First-principles data

| Compound | Space group | Case | Functional | Remark | Result |
|---|---|---|---|---|---|
| lanthanum tantalate | Pbca, orthorhombic | p-type carriers | HSE06 with spin–orbit coupling | - | maximum S²σ/τ at 300 K 16 ×10¹⁰ W/(m K² s); maximum S²σ/τ at 600 K 32 ×10¹⁰ W/(m K² s); maximum S²σ/τ at 900 K 37 ×10¹⁰ W/(m K² s) |
| stannite-type copper cadmium tin selenide | - | p-type carriers | r2SCAN with spin–orbit coupling | The undoped crystal's own electrons and holes change the coefficient by 10 μV/K or more up to 10¹⁹ per cm³ at 300 K, up to 10²⁰ at 600 K and up to 10²⁰ at 900 K, and the second set's often at heavier doping and lower temperature too. Those values, of which some even have their sign reversed, hang on the gap, and on giving electrons and holes the same relaxation time. r2SCAN can close a real gap | peak relaxation-time-normalized power factor at 300 K with S at least 100 μV K⁻¹ in absolute value 12 ×10¹⁰ W/(m K² s) |
| GaAlS3 | Cc | electrons | r2SCAN with spin–orbit coupling | - | maximum S²σ/τ at 300 K 21 ×10¹⁰ W/(m K² s); maximum S²σ/τ at 600 K 44 ×10¹⁰ W/(m K² s); maximum S²σ/τ at 900 K 58 ×10¹⁰ W/(m K² s) |
| Ba4SrF10 | I4/m | electrons | HSE06 with spin–orbit coupling | - | maximum S²σ/τ at 300 K 2.9 ×10¹⁰ W/(m K² s); maximum S²σ/τ at 600 K 8.5 ×10¹⁰ W/(m K² s); maximum S²σ/τ at 900 K 15 ×10¹⁰ W/(m K² s) |